ordered CsRhSe0.5S1.5 (space group #8); r2SCAN meta-GGA (remark: doubtful); mean electron effective mass 0.41 m_e
AlGeO3 (space group #162); MS-PBEl; mean electron effective mass 0.41 m_e
AlCl3 (space group #148), freestanding sheet, 2-layer slab; optB88-vdW (remark: doubtful); mean electron effective mass 1.30 m_e
AuCaPSr (space group #8); MN15-L (remark: doubtful); mean electron effective mass 0.50 m_e
As3Fe4PSe4 (space group #1); r2SCAN meta-GGA; mean electron effective mass 2.21 m_e
HKSn (space group #11); HLE16; mean electron effective mass 0.23 m_e
F8NiY2 (space group #12); GGA-PBEsol (remark: doubtful); mean electron effective mass 6.79 m_e
CsRhS2 (space group #12); r2SCAN meta-GGA (remark: doubtful); mean electron effective mass 0.42 m_e